{"compound": "Al–Gd co-doped polar o-phase HfO2 (Pca2_1) with Al on 6.25% and Gd on 6.25% of cation sites, compensated by vacancies on 3.12% of O sites", "system": "zero external stress, single Hf28Al2Gd2O62 SQS cell, concerted ferroelectric switching by O migration across the cation layers via Pbcm", "method": "r2SCAN", "remark": "not checked against measurements; the polar phase is strongly distorted", "energy barrier to polarisation reversal, ΔEb [meV per formula unit]": 175.5, "energy difference between the reversed and initial states at fixed dopant positions [meV per formula unit]": 24.2, "Ps = ΔP/2 along the c axis [μC/cm²]": 85.2}
{"compound": "gas-phase reaction Nb(NH2)Cl4 + NH3 → Nb(NH2)2Cl3 + HCl", "method": "transition-state theory with Eckart tunneling on ωB97M-V//ωB97X-D3(BJ)", "remark": "this method missed its lab check on rates; a lower saddle may exist", "log10 of the reaction efficiency k/k_coll at 100 °C in the high-pressure limit": -11.1, "log10 of the reaction efficiency k/k_coll at 200 °C in the high-pressure limit": -9.6, "log10 of the reaction efficiency k/k_coll at 300 °C in the high-pressure limit": -8.7, "log10 of the reaction efficiency k/k_coll at 400 °C in the high-pressure limit": -7.9}
{"compound": "amorphous In-Ga oxide (In:Ga = 1:1)", "system": "O atom (bonded to 2 In and 1 Ga at 1.91 to 2.12 Å) (the lower in coupling of 2 such), defect-free, quenched sample 8", "method": "r2SCAN with semicore states", "remark": "such values missed their lab check; a learned potential made the glass", "¹⁷O QCC (C_Q) [MHz]": 3.80}
{"compound": "a single Ag adatom on Ru(0001) under 1.5% of biaxial compression", "method": "PBEsol", "remark": "the same calculation in r2SCAN+rVV10 missed its lab check on metal adatoms", "ΔE_ads from the free atom (negative = exothermic) [eV]": -2.933}
{"compound": "fluorinated α-Al2O3 (0001) surface with an F coverage of 10.2 nm⁻²", "system": "reaction Al* + F* + iPrOH(g) → Al(OiPr)* + HF(g) at a top Al atom (originally bonded to 3 F and 3 O), on a reconstructed surface, cell area 1.37 nm²", "method": "rev-vdW-DF2//r2SCAN+rVV10", "remark": "not checked against measurements; the surface has many rebuilt forms, and lower ones may exist", "energy of reaction for ligand uptake [eV]": -0.65}
{"compound": "adsorbate-free Al(111)", "system": "C atom (bonded to H, 2 C and Hf; one of 5 alike) of intact adsorbed HfCp(NMe2)3, surface coverage 0.91 nm⁻²", "method": "r2SCAN on r2SCAN+rVV10 geometries", "ground-state QTAIM charge of C [e]": -0.21, "CLS_max − CLS_min for C 1s over like atoms (initial state) [eV]": 0.23}
{"compound": "polar Pca2_1 Hf0.5Zr0.5O2(001) slab between two CoAl(110) electrodes held at the same potential", "system": "8 cation planes thick, ordered alloy, CsCl-type CoAl strained to fit the film, abrupt single-domain model, polarization counted from cubic fluorite, polarized from bottom to top, with one O vacancy in the outermost layer at the bottom interface, one per 79 Å², neutral cell, planes counted from the interface that the polarization points away from", "method": "r2SCAN+rVV10", "remark": "not checked against measurements; the electrode is strained by up to 6.9%", "out-of-plane polar cation–anion displacement δz in cation plane 2 [angstrom]": 0.32, "out-of-plane polar cation–anion displacement δz in cation plane 3 [angstrom]": 0.33, "out-of-plane polar cation–anion displacement δz in cation plane 4 [angstrom]": 0.33, "out-of-plane polar cation–anion displacement δz in cation plane 5 [angstrom]": 0.34, "out-of-plane polar cation–anion displacement δz in cation plane 6 [angstrom]": 0.35, "out-of-plane polar cation–anion displacement δz in cation plane 7 [angstrom]": 0.36}
{"compound": "Al(CH3)Cp adsorbed on Al-terminated D023-ZrAl3(110)", "method": "rev-vdW-DF2", "remark": "some starts fell apart, so it may be short-lived", "shortest Al_ads–Al_surf distance [angstrom]": 2.82, "shortest interfacial Al–Zr bond, adsorbate Al to surface Zr [angstrom]": 2.86, "shortest interfacial C–Al bond, adsorbate C to surface Al [angstrom]": 2.31, "max. Al-C bond length (adsorbate) [angstrom]": 2.52, "longest carbon-carbon bond length in the adsorbate [angstrom]": 1.45}
{"compound": "4H-SiC", "space_group": "No. 186", "system": "O incorporated on the C sublattice complexed with Mg incorporated on the Si sublattice (O_{C}–Mg_{Si}), lowest formation energy configuration for each q", "method": "DD-r2SCAN", "remark": "not checked against measurements", "lowest diagonal component of the elastic dipole tensor in its principal axes, for charge state -1 and a Fermi level at the valence band edge (positive if it swells the crystal) [eV]": 5.4, "intermediate principal value of the elastic dipole tensor (positive = expansive) for charge state -1, Fermi level at the VBM [eV]": 8.4, "P1 in the -1 charge state for EF = Ev (elastic dipole principal values ordered P1 ≥ P2 ≥ P3, positive for dilatation of the crystal) [eV]": 17.9}
{"compound": "diamond (C)", "system": "monovacancy complexed with a substitutional Be dopant (V_{C}–Be_{C}), charge +1, spin 1/2, about Cs symmetry, nucleus: C with 3 C at 1.51 to 1.53 Å and 1 Be at 1.95 Å, 2.67 Å from the atom with the most spin, mean of 2 alike", "method": "r2SCAN on HSE06 geometries", "remark": "may not be the lowest state of this charge; in a test radical the isotropic part was over 25% off the all-electron value", "¹³C isotropic hyperfine parameter a_iso [MHz]": 23.8, "¹³C anisotropic hyperfine parameter b (A∥ = a + 2b) [MHz]": 5.21}
{"compound": "MoN", "space_group": "No. 62", "system": "solute K atoms, chemical-potential range limited by precipitation of the pure elements or by vacancies forming spontaneously, without other compounds as competing phases", "method": "r2SCAN", "remark": "this method missed its lab check; the perfect host can distort, which makes this less sure; this route is in doubt", "equilibrium activation energy Q for diffusion via Mo vacancies in the Mo-rich limit, measured from its lowest-energy site [eV]": 2.97, "Q (V_Mo mechanism, equilibrium, N-rich, from the most stable site) [eV]": 1.95}
{"compound": "reaction of Br2 with SiH2(GeH3)2 in water to give GeH3Br and SiH2Br(GeH3)", "system": "1 M in pure H2O, no dissociation, no explicit solvent waters", "method": "ωB97M-V/C-PCM//B3LYP-D4", "remark": "checked against only a few measurements", "G(products) − G(reactants) at 25 °C [kJ/mol]": -247.9}